Computed values

O interstitial in amorphous In-Zn-O (In:Zn = 1:3), at a site where it rests at charge 0 as a peroxide ion, with O bonded to Zn at 2.07 Å, In at 2.28 Å, In at 2.41 Å, and O bonded to Zn at 2.05 Å, Zn at 2.10 Å, In at 2.22 Å, Fermi level at the conduction band minimum, against ½O2 | HSE (remark: a learned potential made the glass; not checked against measurements, and a related check on crystals missed; a single hole may be bound too weakly; one site in one model) | defect formation energy, q = -1 0.23 eV
interstitial F in amorphous In-Ga-Zn oxide (In:Ga:Zn = 2:1:3), at a site where it rests at charge -1 as a fluoride ion, with F bonded to Zn at 1.94 Å, In at 2.35 Å, Fermi level at the conduction band minimum, against ½F2 | r²SCAN (remark: a learned potential made the glass; not checked against measurements; one site in one model) | defect formation energy, q = -1 -2.82 eV
substitutional F on the O site in amorphous In-Ga-O (In:Ga = 1:2), averaged over sites, Fermi level at E<sub>C</sub>, chemical potentials from ½F<sub>2</sub> and ½O<sub>2</sub> | DD-PBE0 (remark: a learned potential made the glass; not checked against measurements; some sites trap no further electrons) | defect formation energy, q = +1 -0.05 eV
SiICH<sub>2</sub>CHCH<sub>2</sub> adsorbate on a Ni/Si-terminated NiSi(010) slab (bulk axes b < a < c) | rev-vdW-DF2 (remark: this method missed its lab check) | formation energy with CH<sub>4</sub>(g), SiH<sub>4</sub>(g), HI(g) and H<sub>2</sub>(g) as reference species -0.34 eV